Q: What does MACE-MPA-0 (machine-learned potential) give for a neutral Ge vacancy in Ti5Ge3 (space group P63/mcm) (32-atom cell, Ge-rich)?
A: The formation enthalpy is 3.72 eV.

Task: estimate the LDA result for PbCaZr2O6 (space group I-42m).
Answer: atomic volume 13.1 Å³/atom